## Al$_6$C$_3$N$_2$ [R-3m], titanium atom occupying an aluminum lattice site (TiAl) (next to 1 N), 1-in-24 replacement
r2SCAN+D3(BJ)-ATM results
substitution energy E$_{sub}$: 0.17 eV

## MgV$_2$O$_4$ [I4$_1$/amd], platinum atom occupying a vanadium lattice site ($\mathrm{Pt_{V}}$), 1-in-8 replacement
vdW-DF-cx results
DOS within ~0.4 eV of E$_F$: 0.572 states/eV per atom
spin polarisation in the vicinity of the Fermi level: -2.56 %
cell spin magnetic moment: 2.086 μ_B
max. atomic spin moment m$_s$: 1.690 μ_B